Computed values

## ScPtZn intermetallic (space group Pnma)
DFT (r2SCAN) results
bandwidth of hyperbolic dispersion: 0.00 eV
CIELAB chroma C*ab: 4
CIE L*: 79
colour coordinate a*: -1
CIE 1976 colour parameter b*: 4
lowest plasma energy ħω_p over all polarisations: 2.70 eV

## Pt2ZrAl (space group P63/mmc)
DFT (r2SCAN) results
bandwidth of hyperbolic dispersion: 0.12 eV
CIELAB chroma C*ab: 11
CIE L*: 69
colour coordinate a*: 0.00
CIE 1976 colour parameter b*: -11
lowest plasma energy ħω_p over all polarisations: 3.14 eV

## half-Heusler CuCdSb
DFT (r2SCAN) results
bandwidth of hyperbolic dispersion: 0.00 eV
CIELAB chroma C*ab: 8
CIE L*: 83
colour coordinate a*: -7
CIE 1976 colour parameter b*: -3
lowest plasma energy ħω_p over all polarisations: 4.98 eV

## scandium carbide (Sc2C) (space group P-3m1)
DFT (r2SCAN) results
bandwidth of hyperbolic dispersion: 0.00 eV
CIELAB chroma C*ab: 6
CIE L*: 64
colour coordinate a*: -4
CIE 1976 colour parameter b*: 3
lowest plasma energy ħω_p over all polarisations: 2.34 eV

## calcium zirconium selenide (CaZrSe2) (space group R-3m)
DFT (r2SCAN) results
bandwidth of hyperbolic dispersion: 0.75 eV
CIELAB chroma C*ab: 26
CIE L*: 71
colour coordinate a*: 0.00
CIE 1976 colour parameter b*: 26
lowest plasma energy ħω_p over all polarisations: 2.51 eV

## thorium copper silicide (ThCu2Si2) (space group I4/mmm)
DFT (r2SCAN) results
bandwidth of hyperbolic dispersion: 0.00 eV
CIELAB chroma C*ab: 2
CIE L*: 77
colour coordinate a*: -1
CIE 1976 colour parameter b*: -2
lowest plasma energy ħω_p over all polarisations: 3.16 eV

## MgAuGa intermetallic (space group P-62m)
DFT (r2SCAN) results
bandwidth of hyperbolic dispersion: 0.00 eV
CIELAB chroma C*ab: 2
CIE L*: 84
colour coordinate a*: 2
CIE 1976 colour parameter b*: 1
lowest plasma energy ħω_p over all polarisations: 5.61 eV

## ScTi3As2 (space group I4mm)
DFT (r2SCAN) results
bandwidth of hyperbolic dispersion: 0.00 eV
CIELAB chroma C*ab: 5
CIE L*: 75
colour coordinate a*: 2
CIE 1976 colour parameter b*: 5
lowest plasma energy ħω_p over all polarisations: 2.33 eV

## TiTeSe (space group P2/m)
DFT (r2SCAN) results
bandwidth of hyperbolic dispersion: 0.11 eV
CIELAB chroma C*ab: 4
CIE L*: 64
colour coordinate a*: 3
CIE 1976 colour parameter b*: 2
lowest plasma energy ħω_p over all polarisations: 0.56 eV

## lead niobium sulfide (PbNbS2) (space group P6_3/mmc)
DFT (r2SCAN) results
bandwidth of hyperbolic dispersion: 0.16 eV
CIELAB chroma C*ab: 6
CIE L*: 68
colour coordinate a*: -5
CIE 1976 colour parameter b*: -2
lowest plasma energy ħω_p over all polarisations: 2.05 eV

## PdInSn (space group Pnma)
DFT (r2SCAN) results
bandwidth of hyperbolic dispersion: 0.00 eV
CIELAB chroma C*ab: 8
CIE L*: 85
colour coordinate a*: -2
CIE 1976 colour parameter b*: -8
lowest plasma energy ħω_p over all polarisations: 6.12 eV

## titanium niobium selenide (TiNbSe4) (space group P2/m)
DFT (r2SCAN) results
bandwidth of hyperbolic dispersion: 0.37 eV
CIELAB chroma C*ab: 16
CIE L*: 61
colour coordinate a*: 15
CIE 1976 colour parameter b*: 7
lowest plasma energy ħω_p over all polarisations: 0.98 eV

## ScCo2Al intermetallic (space group Fm-3m)
DFT (r2SCAN) results
bandwidth of hyperbolic dispersion: 0.00 eV
CIELAB chroma C*ab: 2
CIE L*: 76
colour coordinate a*: 1
CIE 1976 colour parameter b*: 1
lowest plasma energy ħω_p over all polarisations: 1.97 eV

## strontium actinium titanium oxide (SrAcTi2O6) (space group Fm-3m)
DFT (r2SCAN) results
bandwidth of hyperbolic dispersion: 0.00 eV

## gallium hafnium nitride (Ga3HfN4) (space group P3m1)
DFT (r2SCAN) results
bandwidth of hyperbolic dispersion: 0.53 eV
CIELAB chroma C*ab: 26
CIE L*: 51
colour coordinate a*: 21
CIE 1976 colour parameter b*: 14
lowest plasma energy ħω_p over all polarisations: 0.49 eV

## scandium germanide (ScGe2) (space group Cmcm)
DFT (r2SCAN) results
bandwidth of hyperbolic dispersion: 0.00 eV
CIELAB chroma C*ab: 4
CIE L*: 78
colour coordinate a*: 4
CIE 1976 colour parameter b*: 1
lowest plasma energy ħω_p over all polarisations: 4.25 eV

## A15 Mo3Si (space group Pm-3n)
DFT (r2SCAN) results
bandwidth of hyperbolic dispersion: 0.00 eV
CIELAB chroma C*ab: 1
CIE L*: 81
colour coordinate a*: 0.00
CIE 1976 colour parameter b*: -1
lowest plasma energy ħω_p over all polarisations: 5.86 eV

## ZrCu4Sn intermetallic (space group F-43m)
DFT (r2SCAN) results
bandwidth of hyperbolic dispersion: 0.00 eV
CIELAB chroma C*ab: 7
CIE L*: 86
colour coordinate a*: -1
CIE 1976 colour parameter b*: 7
lowest plasma energy ħω_p over all polarisations: 3.88 eV

## zirconium telluride (ZrTe3) (space group P2_1/m)
r2SCAN+rVV10 results
bandwidth of hyperbolic dispersion: 0.26 eV
CIELAB chroma C*ab: 4
CIE L*: 67
colour coordinate a*: 3
CIE 1976 colour parameter b*: 2
lowest plasma energy ħω_p over all polarisations: 0.74 eV

## uranium technetium carbide (UTc3C) (space group Pm-3m)
DFT (r2SCAN) results
bandwidth of hyperbolic dispersion: 0.00 eV
CIELAB chroma C*ab: 3
CIE L*: 83
colour coordinate a*: -2
CIE 1976 colour parameter b*: 2
lowest plasma energy ħω_p over all polarisations: 4.52 eV

## cobalt aluminum silicide (Co3Al2Si4) (space group P-3m1)
DFT (r2SCAN) results
bandwidth of hyperbolic dispersion: 0.00 eV
CIELAB chroma C*ab: 20
CIE L*: 76
colour coordinate a*: 6
CIE 1976 colour parameter b*: 19
lowest plasma energy ħω_p over all polarisations: 4.88 eV

## Mg5Pd (space group P4/mmm)
DFT (r2SCAN) results
bandwidth of hyperbolic dispersion: 0.00 eV
CIELAB chroma C*ab: 0.00
CIE L*: 94
colour coordinate a*: 0.00
CIE 1976 colour parameter b*: 0.00
lowest plasma energy ħω_p over all polarisations: 6.54 eV

## Ag5HgSbO6 (space group P-31c)
r2SCAN+rVV10 results
bandwidth of hyperbolic dispersion: 0.00 eV
CIELAB chroma C*ab: 1
CIE L*: 56
colour coordinate a*: -1
CIE 1976 colour parameter b*: 0.00
solar-weighted absorptance of a planar surface: 76 %

## SrPdAl2 (space group Cmcm)
DFT (r2SCAN) results
bandwidth of hyperbolic dispersion: 0.00 eV
CIELAB chroma C*ab: 11
CIE L*: 73
colour coordinate a*: 10
CIE 1976 colour parameter b*: 5
lowest plasma energy ħω_p over all polarisations: 3.59 eV